First-principles data

amorphous GaZnO_x (Ga/Zn = 1/5), Zn atom (bonded to 4 O at 1.91 to 2.02 Å), quenched structure 3, no defects / r2SCAN with semicore states (remark: such values missed their lab check; a learned potential made the glass) / ⁶⁷Zn quadrupole coupling C_Q (eQV_zz/h) 13.9 MHz
amorphous GaZnO_x (Ga/Zn = 1/2), Zn atom (bonded to 4 O; 3.61 Å from the defect) at interstitial H (charge -1; as a hydroxyl; nearest metals Ga at 2.3 Å, Ga at 2.5 Å, Ga at 2.5 Å, Zn at 3.0 Å and Zn at 3.5 Å) / HSE06 on r2SCAN geometries (remark: such values missed their lab check; a learned potential made the glass; metals trap two of the electrons, and in HSE06 such forms are almost never as stable as charge +1) / ⁶⁷Zn quadrupole coupling C_Q (eQV_zz/h) -14.1 MHz
amorphous InZnO_x (In/Zn = 1/5), Zn atom (bonded to 4 O; 3.52 Å from the defect) at an O vacancy holding two H (charge 0; as two H on metals; the missing O was bonded to 4 Zn; nearest metals Zn at 1.9 Å, Zn at 1.9 Å, Zn at 2.3 Å, Zn at 2.4 Å and Zn at 3.1 Å) / DFT (r2SCAN) (remark: such values missed their lab check; a learned potential made the glass; the sign means little, as η is near 1) / ⁶⁷Zn quadrupole coupling C_Q (eQV_zz/h) 14.1 MHz / asymmetry parameter of the nuclear quadrupole interaction 0.94
amorphous GaZnO_x (Ga/Zn = 1/1), Zn atom (neighbours O at 1.86, 1.90, 1.99 and 2.21 Å; nearest metal Zn at 2.68 Å; 2.4 Å from the defect) at interstitial H (charge +1; as a hydroxyl; nearest metals Zn at 2.4 Å, Zn at 2.4 Å, Zn at 2.4 Å, Zn at 2.7 Å and Ga at 2.7 Å) / LAK on r2SCAN geometries (remark: such values missed their lab check; a learned potential made the glass) / ⁶⁷Zn quadrupole coupling C_Q (eQV_zz/h) 33.5 MHz / asymmetry parameter of the nuclear quadrupole interaction 0.45
amorphous In-Zn oxide (In:Zn = 1:2), Zn atom (bonded to 4 O at 1.88 to 2.11 Å), defect-free, quenched sample 3 / r2SCAN with semicore states (remark: such values missed their lab check; a learned potential made the glass) / ⁶⁷Zn quadrupole coupling C_Q (eQV_zz/h) -27.1 MHz
amorphous InZnO_x (In/Zn = 1/3), Zn atom (neighbours O at 1.86, 1.94, 1.97 and 2.06 Å; nearest metal In at 2.96 Å; 2.44 Å from the defect) at interstitial H (charge +1; as a hydroxyl; nearest metals Zn at 2.4 Å, Zn at 2.4 Å, Zn at 2.6 Å, Zn at 2.6 Å and In at 2.6 Å) / DFT (r2SCAN) (remark: such values missed their lab check; a learned potential made the glass) / ⁶⁷Zn quadrupole coupling C_Q (eQV_zz/h) 24.9 MHz / asymmetry parameter of the nuclear quadrupole interaction 0.68
amorphous phase of In-Ga-Zn-O with 1:3:6 cation stoichiometry, Zn atom (bonded to 4 O; 3.50 Å from the defect) at an O vacancy holding one H (charge -1; as H on metal; the missing O was bonded to 1 Ga and 3 Zn; nearest metals Zn at 1.5 Å, Ga at 1.7 Å, Zn at 2.0 Å, Zn at 2.3 Å and Ga at 3.4 Å) / DFT (r2SCAN) (remark: such values missed their lab check; a learned potential made the glass; metals trap two of the electrons, and in HSE06 such forms are almost never as stable as charge +1) / ⁶⁷Zn quadrupole coupling C_Q (eQV_zz/h) 30.7 MHz / asymmetry parameter of the nuclear quadrupole interaction 0.56